DFT results

[GGA-PBEsol] Mo₃Al₈ (C2/m, no. 12) (remark: not checked against measurements; it has a gap in HSE06, so may be no metal): product of resistivity and mean free path along the a axis, (ρλ)_xx, constant-λ model = 302 ×10⁻¹⁶ Ω m², (ρλ)_yy along b, constant mean free path = 501 ×10⁻¹⁶ Ω m², resistivity–mean-free-path product ρλ, zz, constant-λ approximation = 373 ×10⁻¹⁶ Ω m², ρxz λ in the constant-mean-free-path approximation = -28.1 ×10⁻¹⁶ Ω m², (ρ₀λ)_avg, average over transport directions, constant mean free path = 373 ×10⁻¹⁶ Ω m²
[r²SCAN ΔSCF on r²SCAN+rVV10 geometries] Si(100)-p(2×2) (clean, buckled dimers), O atom (bonded to C; 4.2 Å above the adsorbate-free surface's top heavy atom; one of 3 alike) of intact adsorbed Mo(CO)6, surface coverage 0.85 nm⁻² (remark: its lab check passed, but had no case like this; at best metastable, as a reacted form is lower; less sure, as electrons probably drifted into a level that the hole pulls down): BE(O 1s) relative to E_vac of the surface prior to adsorption (single-line experimental calibration) = 538.63 eV
[optB88-vdW//rev-vdW-DF2] CH3CH2I adsorbed on Ru(0001) precovered with 5.9 CH3 per nm², 1.02 nm² cell (remark: the same calculation in rev-vdW-DF2 missed its lab check on clean surfaces): adsorption energy, with more negative values meaning stronger binding = -1.02 eV, ΔE_ads relative to the clean surface (positive = weaker adsorption) = 0.38 eV
[scalar-relativistic CCSD(T)] neutral Co atom interacting with a neutral Pb atom in vacuum, lowest state found, classical two-body scattering using the repulsive portion of V(R), COM collision energy (remark: not checked against measurements; less sure, as one determinant describes the pair poorly): momentum-transfer cross section at 100 eV = 4.76 Å², momentum-transfer cross section at 300 eV = 3.03 Å²
[transition-state theory on optB88-vdW//r²SCAN+rVV10] amorphous MoO₃ with an OH density of 4.1 nm⁻², as a model of native Mo oxide, MoO2Cl2 adsorbed on a full inhibitor layer of (dimethylamino)trimethylsilane (bound by SiMe3(NMe2) + H* → SiC3H9* + C2H7N; 2.7 per nm²), less one molecule per cell,, simulation cell cross-section 1.46 nm² (remark: not checked against measurements; one patch of a glass that a learned potential made; with estimated vibrations): Arrhenius desorption activation energy of the intact molecule at 400 °C = 1.01 eV, 250 °C rate constant for desorption as the intact molecule, as log10(k/s⁻¹) = 8.4, 400 °C rate constant for desorption as the intact molecule, as log10(k/s⁻¹) = 10.6, 550 °C rate constant for desorption as the intact molecule, as log10(k/s⁻¹) = 11.9
[CCSD(T)//ωB97X-D3(BJ)] gas-phase dissociative electron attachment e⁻ + BH2(NMe2) → BH2 + NMe2⁻ (remark: not checked against measurements): thermodynamic threshold (T = 0 K) = 5.17 eV
[DD-PBE0] interstitial H in amorphous In-Ga-Zn-O with an In:Ga:Zn atomic ratio of 1:1:4, average over samples (remark: a learned potential made the glass; not checked against measurements; some of its traps are shallow in r2SCAN, and may ionise in a larger cell): CTL (+1/-1) depth from the CBM, most stable site at each charge = -0.16 eV
[scalar-relativistic PBE0] an isolated pair of neutral Ne and Cd atoms, lowest electronic state found, relative to the separate atoms (remark: not checked against measurements): interaction potential at an internuclear distance of 3 Å = 0.061 eV